PBEsol ΔSCF on r2SCAN+rVV10 geometries gives an F atom (bonded to Si of the surface) of reacted XeF2 (split into Xe (with no bond to the surface), CH3F (with CH3 from the slab, with no bond to the surface) and F (on Si)) on amorphous SiO2 with 4.1 Si-CH3 groups/nm² (coverage = 0.69/nm2) (remark: not checked against measurements; one small patch, and a learned potential made the glass; other products may be lower) a F 1s core-level shift (CLS) from the line of F bound to Xe in gas-phase XeF2 of 0.08 eV.